Calculated properties

- Pt6Ga8Ge (R-3), (0001)-oriented surface, 10.5 Å thick film: r2SCAN+SOC (remark: doubtful: it includes the strain energy of another functional's geometry) surface energy σ 1.19 J m-2
- SrRuP (P4/nmm), (100)-oriented surface, 10.0 Å thick film: r²SCAN surface energy σ 1.21 J m-2
- CdSn5Te6 (C2/m), neutral Cd interstitial, 36-atom cell, from the pure elements: r²SCAN (remark: doubtful) E_form 1.49 eV
- RhNi3Al4 (P4/mmm): PET-OMat-S (machine-learned potential) polycrystalline shear modulus in the Voigt-Reuss-Hill approximation 78.28 GPa, E_VRH 202.8 GPa, C11 229.9 GPa, C12 127.9 GPa, C13 139.0 GPa, C33 214.7 GPa
- SrCu (P6_3/mmc), Pt on the Cu site (Pt_Cu) (site 2 of 2), 1 out of 16: AM05 near-Fermi-level density of states (DOS, window half-width ≈ 0.4 eV) 0.581 states/eV per atom
- SnGe13 (P1): GFN1-xTB (tight binding) near-Fermi-level density of states (DOS, window half-width ≈ 0.4 eV) 0.067 states/eV per atom
- YPd2Si (P6_3/mmc): r²SCAN cell parameter a 4.265 Å, c lattice constant 9.141 Å
- ordered Mg0.5Zn0.5Pb3S4 (P-1): SOGGA (remark: doubtful) electron band mass 0.24 m₀
- Ca3Cu8Ga3 (P-1), Sc on the Ca site (Sc_Ca) (15-fold site), 1 out of 6: r2SCAN+SOC near-Fermi-level density of states (DOS, window half-width ≈ 0.4 eV) 0.414 states/eV per atom
- Sc4Pd2Ag (R-3m), (0001)-oriented surface, 14.8 Å thick film: GGA-PBEsol surface energy σ 1.11 J m-2
- molybdenum mononitride (P6_3/mmc), Na on the Mo site (Na_Mo) (site 1 of 2), dopant: Na, 25%: r2SCAN+SOC near-Fermi-level density of states (DOS, window half-width ≈ 0.4 eV) 0.178 states/eV per atom
- Th2S3-type Ti2O3 (Pnma), Hf substituting for Ti (site 2 of 2), 1 in 16: HSE (remark: doubtful: it includes the strain energy of another functional's geometry) substitution energy E_sub -0.20 eV
- Mg5S4Se (I4/mmm): GGA-PBEsol mh* (harmonic average over directions) 0.461 m₀, polycrystalline shear modulus in the Voigt-Reuss-Hill approximation 52.38 GPa, E_VRH 127.6 GPa, C11 145.1 GPa, C12 41.35 GPa
- MgZrPd2 (Fm-3m), (110)-oriented surface, 6.9 Å thick film: rVV10 vacuum work function 4.17 eV
- Sr3Ga2Al2 (C2/m), Zn on the Al site (Zn_Al), 1 out of 8: r²SCAN cell parameter a 12.05 Å, cell parameter along the b axis 4.455 Å, c lattice constant 8.584 Å, average distance from the dopant site to its 3 nearest neighbors 2.578 Å, relative change in mean atomic volume -0.501 %
- WPd2Ag (P4/mmm), (110) surface, 7.9 Å film: HSE (remark: doubtful: it includes the strain energy of another functional's geometry) surface energy σ 1.74 J m-2